Calculated properties

Calculations on K2ZnP2O7 (P42/mnm) with r²SCAN yield a root-mean-square displacement of potassium along the c axis at 298 K of 0.110 Å, a u<sub>rms</sub>,⊥c(K, 298 K) of 0.128 Å, a root-mean-square displacement of zinc along the c axis at 298 K of 0.107 Å, a u<sub>rms</sub>,⊥c(Zn, 298 K) of 0.088 Å, a root-mean-square displacement of phosphorus along the c axis at 298 K of 0.086 Å and a u<sub>rms</sub>,⊥c(P, 298 K) of 0.082 Å.
With r2SCAN+rVV10, we obtain for BaZnOTe (P6<sub>3</sub>mc) a root-mean-square displacement of barium along the c axis at 298 K of 0.103 Å, a u<sub>rms</sub>,⊥c(Ba, 298 K) of 0.098 Å, a root-mean-square displacement of zinc along the c axis at 298 K of 0.104 Å, a u<sub>rms</sub>,⊥c(Zn, 298 K) of 0.118 Å, a root-mean-square displacement of oxygen along the c axis at 298 K of 0.103 Å and a u<sub>rms</sub>,⊥c(O, 298 K) of 0.111 Å.
Calculations on MnOF (C2/m) with r2SCAN+U yield a r.m.s. amplitude of vibration of manganese parallel to the a axis at 298 K of 0.086 Å, a root mean square displacement (RMSD) of Mn along the crystallographic b axis at 298 K of 0.059 Å, a root-mean-square displacement of manganese along the c axis at 298 K of 0.061 Å, a r.m.s. amplitude of vibration of oxygen parallel to the a axis at 298 K of 0.117 Å, a root mean square displacement (RMSD) of O along the crystallographic b axis at 298 K of 0.062 Å and a root-mean-square displacement of oxygen along the c axis at 298 K of 0.069 Å.
With r2SCAN+U, we obtain for K<sub>2</sub>CrCl<sub>5</sub>·H<sub>2</sub>O (Pnma) a r.m.s. amplitude of vibration of oxygen parallel to the a axis at 298 K of 0.144 Å, a root mean square displacement (RMSD) of O along the crystallographic b axis at 298 K of 0.153 Å, a root-mean-square displacement of oxygen along the c axis at 298 K of 0.172 Å, a r.m.s. amplitude of vibration of hydrogen parallel to the a axis at 298 K of 0.211 Å, a root mean square displacement (RMSD) of H along the crystallographic b axis at 298 K of 0.182 Å and a root-mean-square displacement of hydrogen along the c axis at 298 K of 0.218 Å.
With r²SCAN, we obtain for Zn<sub>4</sub>O<sub>3</sub>S (I-42m) a root-mean-square displacement of zinc along the c axis at 298 K of 0.098 Å, a u<sub>rms</sub>,⊥c(Zn, 298 K) of 0.092 Å, a root-mean-square displacement of oxygen along the c axis at 298 K of 0.091 Å, a u<sub>rms</sub>,⊥c(O, 298 K) of 0.085 Å, a root-mean-square displacement of sulfur along the c axis at 298 K of 0.096 Å and a u<sub>rms</sub>,⊥c(S, 298 K) of 0.087 Å.
Calculations on Na3Co2SbO6 (C2/m) with r2SCAN+U yield a r.m.s. amplitude of vibration of antimony parallel to the a axis at 298 K of 0.055 Å, a root mean square displacement (RMSD) of Sb along the crystallographic b axis at 298 K of 0.054 Å, a root-mean-square displacement of antimony along the c axis at 298 K of 0.060 Å, a r.m.s. amplitude of vibration of oxygen parallel to the a axis at 298 K of 0.074 Å, a root mean square displacement (RMSD) of O along the crystallographic b axis at 298 K of 0.074 Å and a root-mean-square displacement of oxygen along the c axis at 298 K of 0.076 Å.
With r2SCAN+rVV10, we obtain for MgTe (P6<sub>3</sub>/m) a root-mean-square displacement of magnesium along the c axis at 298 K of 0.154 Å, a u<sub>rms</sub>,⊥c(Mg, 298 K) of 0.168 Å, a root-mean-square displacement of tellurium along the c axis at 298 K of 0.145 Å and a u<sub>rms</sub>,⊥c(Te, 298 K) of 0.171 Å.
With r2SCAN+rVV10, we obtain for HgSbP (P3m1) a root-mean-square displacement of mercury along the c axis at 298 K of 0.119 Å, a u<sub>rms</sub>,⊥c(Hg, 298 K) of 0.139 Å, a root-mean-square displacement of antimony along the c axis at 298 K of 0.130 Å, a u<sub>rms</sub>,⊥c(Sb, 298 K) of 0.103 Å, a root-mean-square displacement of phosphorus along the c axis at 298 K of 0.131 Å and a u<sub>rms</sub>,⊥c(P, 298 K) of 0.106 Å.